We ran DFT (r2SCAN) on trinickel silicide (Ni3Si) (space group #221) (Cu3Au-type (L1_2), tensile loading in the [100] direction, zero transverse and shear stresses) (remark: run without spin, though a magnetic state lies lower at the highest stress; past the first instability in r2SCAN) and found that its lateral strain in the [010] direction at 20% elongation is -4.0 %, its lateral strain in the [010] direction at 22.5% elongation is -4.3 %, its lateral strain in the [010] direction at 25% elongation is -4.6 %, its lateral strain in the [010] direction at 27.5% elongation is -4.9 %, its lateral strain in the [010] direction at 30% elongation is -5.1 % and its lateral strain in the [010] direction at 32.5% elongation is -5.4 %.
We ran DFT (r2SCAN) on an ordered substitutional alloy with Te occupying 1/8 of the N sites in aluminum nitride (AlN) (space group #186) (WZ structure, P3m1 Al8N7Te cell, charge state q = 0, tension ∥ [0001], other σij = 0) (remark: the structure may change to another form before the highest stress) and found that its lateral strain in the [2-1-10] direction at 9.4% elongation is -1.2 %, its lateral strain in the [2-1-10] direction at 10% elongation is -0.8 %, its lateral strain in the [2-1-10] direction at 12.5% elongation is -1.1 %, its lateral strain in the [2-1-10] direction at 15% elongation is -1.3 %, its lateral strain in the [2-1-10] direction at 17.5% elongation is -1.5 % and its lateral strain in the [2-1-10] direction at 19% elongation is -1.6 %.
When an ordered substitutional alloy with Cu occupying 1/8 of the Ti sites in titanium nitride (TiN) (space group #225) (neutral Ti7CuN8 supercell, space group R3m, uniaxial tension along [100], all other stress components relaxed) is calculated with DFT (r2SCAN) (remark: the cell distorts with no load, and only one orientation of that was followed), the lateral strain in the [011] direction at 1% elongation is -0.3 %, the lateral strain in the [011] direction at 2.5% elongation is -0.6 %, the lateral strain in the [011] direction at 5% elongation is -1.1 %, the lateral strain in the [011] direction at 6.2% elongation is -1.4 %, the lateral strain in the [011] direction at 7.5% elongation is -1.6 % and the lateral strain in the [011] direction at 8.8% elongation is -1.8 %.
We ran DFT (r2SCAN) on an ordered substitutional alloy with Ag occupying 1/16 of the Ru sites in ruthenium (Ru) (space group #194) (neutral Ru15Ag supercell, space group P-6m2, uniaxial tension along [0001], all other stress components relaxed) (remark: run without spin, though a magnetic state lies lower at the highest stress) and found that its lateral strain in the [2-1-10] direction at 1% elongation is -0.2 %, its lateral strain in the [2-1-10] direction at 2.5% elongation is -0.6 %, its lateral strain in the [2-1-10] direction at 5% elongation is -1.0 %, its lateral strain in the [2-1-10] direction at 7.5% elongation is -1.5 %, its lateral strain in the [2-1-10] direction at 8.8% elongation is -1.7 % and its lateral strain in the [2-1-10] direction at 10% elongation is -1.9 %.
We ran DFT (r2SCAN) on cobalt aluminide (CoAl) (space group #221) (compressive loading in the [111] direction, uniaxial stress state) (remark: past the first instability in r2SCAN) and found that its lateral strain in the [1-10] direction at 18% axial compression is 3.4 %, its lateral strain in the [1-10] direction at 20% axial compression is 3.9 %, its lateral strain in the [1-10] direction at 22% axial compression is 4.4 %, its lateral strain in the [1-10] direction at 24% axial compression is 5.0 %, its lateral strain in the [1-10] direction at 26% axial compression is 5.8 % and its lateral strain in the [1-10] direction at 28% axial compression is 6.5 %.
When scandium trialuminide (Al3Sc) (space group #221) (Cu3Au-type (L1_2), tensile loading in the [211] direction, zero transverse and shear stresses) is calculated with DFT (r2SCAN), the strain perpendicular to both the pulling direction and [01-1] at 15% axial extension is -3.0 %.
We ran DFT (r2SCAN) on NbAl3 (space group I4/mmm) (D022 structure, in tension along [111], other stresses relaxed) and found that its strain perpendicular to both the pulling direction and [1-10] at 1% axial extension is -0.2 %, its strain perpendicular to both the pulling direction and [1-10] at 2.5% axial extension is -0.5 %, its strain perpendicular to both the pulling direction and [1-10] at 5% axial extension is -0.9 %, its strain perpendicular to both the pulling direction and [1-10] at 7.5% axial extension is -1.4 %, its strain perpendicular to both the pulling direction and [1-10] at 10% axial extension is -1.9 % and its strain perpendicular to both the pulling direction and [1-10] at 12.5% axial extension is -2.4 %.
When gallium antimonide (GaSb) (space group #216) (compressive loading in the [111] direction, uniaxial stress state) is calculated with DFT (r2SCAN), the lateral strain normal to both the load axis and [1-10] at 0.8% axial compression is 0.1 %, the lateral strain normal to both the load axis and [1-10] at 2% axial compression is 0.4 %, the lateral strain normal to both the load axis and [1-10] at 4% axial compression is 0.8 %, the lateral strain normal to both the load axis and [1-10] at 6% axial compression is 1.3 %, the lateral strain normal to both the load axis and [1-10] at 8% axial compression is 1.9 % and the lateral strain normal to both the load axis and [1-10] at 10% axial compression is 2.5 %.
We ran DFT (r2SCAN) on an ordered substitutional alloy with Si occupying 1/8 of the P sites in indium phosphide (InP) (space group #216) (neutral In8P7Si supercell, space group F-43m, uniaxial tension along [111], all other stress components relaxed) and found that its lateral strain in the [1-10] direction at 15% elongation is -2.6 %, its lateral strain in the [1-10] direction at 17.5% elongation is -2.6 %, its lateral strain in the [1-10] direction at 18.8% elongation is -2.6 % and its lateral strain in the [1-10] direction at 20% elongation is -2.4 %.
We ran DFT (r2SCAN) on Rh2Si (space group #62) (Co2Si prototype, b < a < c setting, [010] tensile loading, other stresses relaxed to zero) (remark: past the first instability in r2SCAN) and found that its lateral strain in the [100] direction at 12.5% elongation is -4.0 %, its lateral strain in the [100] direction at 15% elongation is -4.3 %, its lateral strain in the [100] direction at 17.5% elongation is -4.8 %, its lateral strain in the [100] direction at 18.2% elongation is -4.9 %, its lateral strain in the [100] direction at 18.8% elongation is -4.9 % and its lateral strain in the [100] direction at 19.4% elongation is -5.0 %.